{"compound": "ordered Ta0.8Nb0.2", "space_group": "R-3m, no. 166", "method": "MACE-MPA-0 (machine-learned potential)", "formation enthalpy [eV/atom]": 0.00}
{"compound": "Mn2FeCoNi8", "space_group": "Fmmm, no. 69", "method": "AM05", "remark": "not the ground state; doubtful: it includes the strain energy of another functional's geometry", "formation enthalpy [eV/atom]": 0.01}
{"compound": "Ge2RuNbO6", "space_group": "R3, no. 146", "method": "HSE06", "remark": "doubtful: it includes the strain energy of another functional's geometry", "formation enthalpy [eV/atom]": -1.62}
{"compound": "CoNi2Al3", "space_group": "P4/mmm", "method": "PBEsol", "formation enthalpy [eV/atom]": -0.66}
{"compound": "CaPt2B2C", "space_group": "I4/mmm, no. 139", "method": "PET-OMat-S (machine-learned potential)", "formation enthalpy [eV/atom]": -0.55}
{"compound": "TaRh", "space_group": "Pnma, no. 62", "method": "PET-OMat-S (machine-learned potential)", "formation enthalpy [eV/atom]": -0.46}
{"compound": "BaLa2Ag3", "space_group": "P4/mmm, no. 123", "method": "PET-OMat-S (machine-learned potential)", "formation enthalpy [eV/atom]": -0.25}
{"compound": "Si3Te4", "space_group": "R-3m, no. 166", "method": "HSE06", "remark": "doubtful: it includes the strain energy of another functional's geometry", "formation enthalpy [eV/atom]": 0.14}
{"compound": "TlKF2", "space_group": "R-3m, no. 166", "method": "PBEsol", "formation enthalpy [eV/atom]": -2.18}
{"compound": "Mg2GeO4", "space_group": "I-42d, no. 122", "method": "PBEsol", "formation enthalpy [eV/atom]": -2.33}
{"compound": "Y2TiNbSi2", "space_group": "P-4m2, no. 115", "method": "PET-OMat-S (machine-learned potential)", "formation enthalpy [eV/atom]": -0.67}
{"compound": "Sc6Lu2InS3", "space_group": "C2/m, no. 12", "method": "r2SCAN", "formation enthalpy [eV/atom]": -1.12}